Calculated properties

Formula  System  Theory  Remark  Result
conversion of adsorbed CH3OH to adsorbed CH2OH plus adsorbed hydrogen on Ru(0001) covered beforehand by 1.3 DMBD per nm²  1.59 nm² cell, dmbd: 2,3-dimethylbutadiene  harmonic transition-state theory on RPBE//rev-vdW-DF2  any barrier to entering the layer is left out  log10 γ (reaction probability per gas-phase collision with the surface, no blocking by the layer, 300 °C) -11.7
bond-breaking step HCOOH* → CHOH* + O* on iodine-precovered molybdenum (321), 5.4 I nm⁻²  A = 1.11 nm²  harmonic transition-state theory on rev-vdW-DF2  this method missed its lab check on clean surfaces' barriers; the layer rearranges into a higher form than its reference, and a lower one may exist; any barrier to entering the layer is left out  log10 γ (reaction probability per gas-phase collision with the surface, no blocking by the layer, 300 °C) -2.1
the reaction CH3CH2I* → C2H5* + I* on Rh(111) precovered with 9.9 CO per nm²  1.01 nm² cell  harmonic transition-state theory on r2SCAN+rVV10//rev-vdW-DF2  the same calculation in rev-vdW-DF2 missed its lab check on clean surfaces' barriers; any barrier to entering the layer is left out; the slab's lower magnetic state isn't used  log10 γ (reaction probability per gas-phase collision with the surface, no blocking by the layer, 300 °C) -2.0
the reaction Ir(MeCp)(chd)* → Ir(cyclo[CH2CHCHCHCHCH])(MeCp)* + H* on Ir(211) precovered with 7.7 O per nm²  1.82 nm² cell, chd: 1,3-cyclohexadiene  harmonic transition-state theory on optB88-vdW//rev-vdW-DF2  the same calculation in rev-vdW-DF2 missed its lab check on clean surfaces' barriers; the barrier may be far too high, as the path may not begin at the reactant's lowest pose; may be too fast, as any rise to the separated fragments isn't counted  log10 γ (reaction probability per gas-phase collision with the surface, no blocking by the layer, 300 °C) 0.0
the reaction Ru(Me-amd)2(CO)2* → Ru(Me-amd)2(CO)* + CO* on Al-terminated RuAl(100) precovered with 22.3 Ru per nm²  1.61 nm² cell, Me-amd: N,N'-dimethylacetamidinate  harmonic transition-state theory on optB88-vdW//rev-vdW-DF2  the same calculation in rev-vdW-DF2 missed its lab check on clean surfaces' barriers; the program warned about an electronic state; the search may have missed a lower arrangement of the layer; may be too fast, as any rise to the separated fragments isn't counted  reactive sticking coefficient at 300 °C (log10) 0.0